[DFT (r2SCAN)] SrMgHfPt2 intermetallic [F222]: density of states N(E) averaged over approximately EF ± 0.4 eV = 0.609 states/eV per atom, ω_max(Γ) of the simulation cell = 301.6 cm⁻¹
[hybrid DFT (HSE06)] Sr2ZnCd3Al2Si2 [C2]: density of states N(E) averaged over approximately EF ± 0.4 eV = 0.207 states/eV per atom
[HSE06+D3(BJ)] zirconium niobium rhenium sulfide ZrNb2ReS8 [P3m1]: density of states N(E) averaged over approximately EF ± 0.4 eV = 0.309 states/eV per atom, spin polarization near the Fermi level = -33.91 %, largest on-site spin moment = 0.528 μB
[DFT-PBEsol] NbAu intermetallic [P4/mmm]: density of states N(E) averaged over approximately EF ± 0.4 eV = 0.867 states/eV per atom
[optB86b-vdW] Ca5NbO6 [C2/m], +1.2% uniaxial strain along [100]: density of states N(E) averaged over approximately EF ± 0.4 eV = 0.485 states/eV per atom
[optB86b-vdW] AlB2 [P6/mmm]: density of states N(E) averaged over approximately EF ± 0.4 eV = 0.125 states/eV per atom, direction-averaged ωp = 9.047 eV, ωp (basal plane) = 8.397 eV, Drude plasma frequency for light polarized along c = 10.22 eV, direction-averaged resistivity scaling figure of merit (ρ0λ) = 9.003 10⁻¹⁶ Ω m², product of resistivity and electron mean free path in the ab plane = 10.75 10⁻¹⁶ Ω m²
[hybrid DFT (HSE06)] VMoPt4 intermetallic [Pmmm]: density of states N(E) averaged over approximately EF ± 0.4 eV = 0.466 states/eV per atom
[hybrid DFT (HSE06)] Ca2Zn2SiGe [C2/m]: density of states N(E) averaged over approximately EF ± 0.4 eV = 0.174 states/eV per atom, mixing energy relative to CaZnSi and CaZnGe in the P63/mmc structure = 0.182 meV per atom
[hybrid DFT (HSE06)] NbAg2 [P6/mmm]: density of states N(E) averaged over approximately EF ± 0.4 eV = 0.360 states/eV per atom, ω_max(Γ) of the simulation cell = 221.6 cm⁻¹
[rMS-RPBEl] AlB5P5As [Pm], uniaxial strain ε = -1% along [010]: density of states N(E) averaged over approximately EF ± 0.4 eV = 0.069 states/eV per atom, strain energy = 1.252 meV per atom, applied uniaxial stress (σ > 0 for tension) = -2.511 GPa
[rev-vdW-DF2] Al5In3 intermetallic [Amm2]: density of states N(E) averaged over approximately EF ± 0.4 eV = 0.437 states/eV per atom
[DFT (r2SCAN)] IrRhPt10 [I4/mmm], at 1.5 GPa: density of states N(E) averaged over approximately EF ± 0.4 eV = 1.417 states/eV per atom
[DFT (LDA)] lead silicide PbSi2 [P2/m]: density of states N(E) averaged over approximately EF ± 0.4 eV = 0.191 states/eV per atom
[vdW-DF2] Hf3TiZn4 intermetallic [Im-3m]: density of states N(E) averaged over approximately EF ± 0.4 eV = 0.554 states/eV per atom
[TASK] tungsten zirconium molybdenum sulfide W2ZrMoS8 [P3m1], at the lattice parameters of W2TiMoS8: density of states N(E) averaged over approximately EF ± 0.4 eV = 0.107 states/eV per atom
[r2SCAN+rVV10] YCo4Sn intermetallic [Cmmm]: density of states N(E) averaged over approximately EF ± 0.4 eV = 0.780 states/eV per atom, spin polarization near the Fermi level = -43.42 %, largest on-site spin moment = 1.922 μB
[BLYP] CaGa2 intermetallic [P6_3/mmc]: density of states N(E) averaged over approximately EF ± 0.4 eV = 0.216 states/eV per atom
[hybrid DFT (HSE06)] strontium niobium oxide SrNbO3 [Imma]: density of states N(E) averaged over approximately EF ± 0.4 eV = 0.221 states/eV per atom
[TPSS] yttrium magnesium platinum antimonide YMgPt2Sb2 [P-4m2]: density of states N(E) averaged over approximately EF ± 0.4 eV = 0.328 states/eV per atom
[TASK] calcium niobium oxide CaNbO3 [R-3c]: density of states N(E) averaged over approximately EF ± 0.4 eV = 0.313 states/eV per atom
[r2SCAN+rVV10] τ-manganese aluminum [P4/mmm]: density of states N(E) averaged over approximately EF ± 0.4 eV = 0.514 states/eV per atom, spin polarization near the Fermi level = -42.35 %, largest on-site spin moment = 2.858 μB [expt.: MnAl (τ, P4/mmm): ordered moment = 1.94 μB (for Mn)]
[DFT (r2SCAN)] paramontroseite VO2 [Pnma], +2.4% biaxial strain in the (010) plane: density of states N(E) averaged over approximately EF ± 0.4 eV = 0.422 states/eV per atom, spin polarization near the Fermi level = 99.96 %, largest on-site spin moment = 0.939 μB, strain energy = 7.008 meV per atom, mean biaxial stress (tension positive) = 4.473 GPa
[DFT (r2SCAN)] Ta5Cu intermetallic [P2/m]: density of states N(E) averaged over approximately EF ± 0.4 eV = 0.719 states/eV per atom
[HISS] TiAl3Co4 intermetallic [Im-3m]: density of states N(E) averaged over approximately EF ± 0.4 eV = 0.382 states/eV per atom, ω_max(Γ) of the simulation cell = 406.2 cm⁻¹
[DFT (LDA)] θ-MnN [I4/mmm], +0.8% biaxial strain in the (001) plane: density of states N(E) averaged over approximately EF ± 0.4 eV = 0.583 states/eV per atom, largest on-site spin moment = 2.980 μB [expt.: unstrained MnN (θ, tetragonally distorted rocksalt, I4/mmm): ordered moment = 3.3 μB (for Mn, 298 K, neutron powder diffraction)]
[optB88-vdW] VSiGe [P3212]: density of states N(E) averaged over approximately EF ± 0.4 eV = 0.496 states/eV per atom
[DFT (r2SCAN)] Ti3AlN2 [P63/mmc], on the lattice of Ti3GaN2: density of states N(E) averaged over approximately EF ± 0.4 eV = 0.430 states/eV per atom
[DFT-PBEsol] HfNb4 intermetallic [Fmmm]: density of states N(E) averaged over approximately EF ± 0.4 eV = 1.381 states/eV per atom, ω_max(Γ) of the simulation cell = 220.4 cm⁻¹
[WC] L10 platinum manganese: density of states N(E) averaged over approximately EF ± 0.4 eV = 0.554 states/eV per atom, largest on-site spin moment = 3.609 μB [expt.: ordered moment = 4.3 μB (for Mn, neutron diffraction)]
[WC] BaAuSn3 intermetallic [I4mm]: density of states N(E) averaged over approximately EF ± 0.4 eV = 0.301 states/eV per atom
[rVV10] niobium telluride Nb2Te [P4/nmm]: density of states N(E) averaged over approximately EF ± 0.4 eV = 0.704 states/eV per atom, ω_max(Γ) of the simulation cell = 230.4 cm⁻¹
[DFT (LDA)] HfZrMoNi intermetallic [P4mm]: density of states N(E) averaged over approximately EF ± 0.4 eV = 0.876 states/eV per atom